Computed values

Q: What does PBE give for the (10-10) surface of wurtzite ZnO [P63mc] (11.4 Å film)?
A: The surface energy is 0.9 J/m^2.

Task: estimate the PBEsol result for LiZrSiAs (100) [P4/nmm] (7.3 Å film).
Answer: surface energy 1.8 J/m^2

Q: What does SevenNet-l3i5 (machine-learned potential) give for ordered CdS0.25Se0.75 (010) [Cm] (10.8 Å film)?
A: The surface energy is 0.2 J/m^2.

Q: What does RPBE give for NiFeB2 (010) [Amm2] (5.7 Å film) (remark: doubtful: it includes the strain energy of another functional's geometry)?
A: The surface energy is 2.8 J/m^2.